r²SCAN+SOC gives a (100)-oriented surface of Ca2Pt2In (C2/c, monoclinic) (14.5 Å slab) (remark: doubtful: it includes the strain energy of another functional's geometry) a surface energy σ of 1.12 J/m². DFT (PBEsol) gives Ga substituting for Sn (site 3 of 3) in ScFe6Sn6 (P6/mmm) (1 in 18) an average DOS within approximately ±0.4 eV of the Fermi level of 0.823 states/eV per atom, a spin polarization P close to the Fermi level of -27.04 %, a total spin magnetic moment of the cell of 35.05 μ_B and a largest atomic spin magnetic moment of 2.119 μ_B. HSE03 predicts that WPt5Zn4 (P4/mmm) has an average DOS within approximately ±0.2 eV of the Fermi level of 0.265 states/eV per atom. DFT (PBEsol) predicts that a (10-10)-oriented surface of LaAuS2 (R-3m, rhombohedral) (7.7 Å slab) (remark: doubtful: the gap is so narrow that the bands may be crossed or inverted) has a calculated E_g of 0.05 eV. HSE06 hybrid DFT predicts that a (100)-oriented surface of In2GaAl2As5 (C2, monoclinic) (18.5 Å slab) has a calculated lowest direct band-gap energy E_dir of 1.685 eV. r2SCAN meta-GGA gives a Si atom occupying a P lattice site in SrTiP2O8 (C2/c, monoclinic) (substitution level 1/8) (remark: doubtful: the cell isn't fully relaxed) a total spin magnetic moment of the cell of 1 μ_B and a largest atomic spin magnetic moment of 0.603 μ_B. HSE06 hybrid DFT gives a neutral Au-site vacancy in HfAuAg (I4mm, tetragonal) (27-atom host supercell, chemical potentials taken from the elemental phases) (remark: doubtful: it includes the strain energy of another functional's geometry) a ΔE_f of 2.01 eV. evGW0@r²SCAN predicts that In3BiSb2S6 (Cm, monoclinic) has a calculated E_g of 0.85 eV. DFT (PBEsol) gives V8N (P42/mnm) a formation energy from the elements of -0.38 eV atom⁻¹. DFT (PBEsol) predicts that TaMo2CN2 (P-6m2, hexagonal) has an average DOS within approximately ±0.4 eV of the Fermi level of 0.303 states/eV per atom. PET-OMAD-S (machine-learned potential) predicts that Ge7C (P-43m, cubic) has a longitudinal sound speed in the polycrystalline material of 5.030 km s⁻¹, a polycrystalline shear wave velocity of 2.803 km s⁻¹ and an elastic-constant Debye temperature T_D of 344.4 K. r2SCAN meta-GGA gives a (10-10)-oriented surface of IrAl6Si2 (P-62m, hexagonal) (5.8 Å slab) an average DOS within approximately ±0.2 eV of the Fermi level of 0.276 states/eV per atom.